{"formula": "Cu adatom on Al/Cu-terminated D513 Cu2Al3(11-20)", "case": "unreconstructed surface", "xc": "GGA-PBEsol", "remark": "not checked against measurements; this ideal face wouldn't be stable in equilibrium", "effective formation energy for the stoichiometric composition of the bulk at 300 °C, relative to that bulk [eV]": 0.06}
{"formula": "tetragonal Al3V", "sg": "I4/mmm", "case": "vanadium interstitial, TiAl3 prototype, Pearson symbol tI8", "xc": "RPBE", "remark": "not checked against measurements", "effective defect formation energy in the stoichiometric compound at 300 °C [eV]": 4.76}